Calculated properties

* Ge$_{5}$Si$_{9}$C$_{2}$ (space group Pmm2), Ga on the Ge site (GaGe) (next to 1 C), 1 in 20: HSE06 substitution energy E$_{sub}$ 0.40 eV
* In$_{2}$Cu$_{2}$PbMg$_{2}$ (space group C2/m): PBEsol average nearest-neighbor distance around Mg (CN = 4) 2.742 angstrom, average nearest-neighbor distance around Pb (CN = 4) 2.811 angstrom
* Mo$_{3}$TaSe$_{7}$Te (space group P3m1), Br on the Te site (BrTe), 1 in 4: MS0 (remark: doubtful: the cells may differ in a second way, such as a distortion that only some of them made, so their differences needn't come from the stated change) density of states within about 0.4 eV of the Fermi energy 0.254 states/eV per atom
* Nb8Ni (space group I4/mmm), (100) surface, 14.3 Å film: BEEF-vdW density of states within about 0.2 eV of the Fermi energy 1.144 states/eV per atom
* Ga$_{3}$In$_{3}$SSe$_{5}$ (space group Cm), two-dimensional crystal, 1 layer: SevenNet-l3i5+D3(BJ) (machine-learned potential) cleavage energy 0.27 J m-2
* TiSi$_{2}$C$_{3}$ (space group Cm), neutral C interstitial (C$_\text{i}$), 48-atom cell: HSE06 maximum host-atom displacement 0.483 angstrom
* Sn$_{3}$In$_{3}$Au$_{4}$ (space group P3m1): BEEF-vdW density of states within about 0.4 eV of the Fermi energy 0.384 states/eV per atom
* Hg$_{2}$Cd$_{2}$SSe$_{3}$ (space group P3m1): Stillinger-Weber (force field) elastic tensor component C$_{44}$ 23.58 GPa, VRH Poisson's ratio 0.297, longitudinal acoustic velocity (polycrystalline average) 3.640 km/s, isotropic aggregate V$_{S}$ 1.954 km/s, Debye temperature derived from elastic moduli 216.3 K
* Cu2CdSnSe3Te (space group Cm), Ni substituting for Cu, 25% Ni: CAM-B3LYP calculated energy gap between occupied and unoccupied states 2.761 eV, M$_{tot}$ per cell 1 μ_B, highest spin magnetic moment among all atomic sites 0.930 μ_B
* TiWSi$_{2}$C$_{4}$(11$\bar{2}$0) surface (space group P3m1), 7.9 Å film: PBEsol surface energy per unit area 2.27 J m-2
* In$_{8}$Se$_{3}$S (space group Cm): HSEsol density of states within about 0.4 eV of the Fermi energy 0.209 states/eV per atom, mixing enthalpy with respect to Cmcm In$_{2}$Se and Cmcm In$_{2}$S 2.669 meV per atom
* In$_{3}$TiSc$_{12}$ (space group P4/mmm), Mg on the In site (MgIn) (site 1 of 2), 1 in 6: PBEsol density of states within about 0.4 eV of the Fermi energy 1.397 states/eV per atom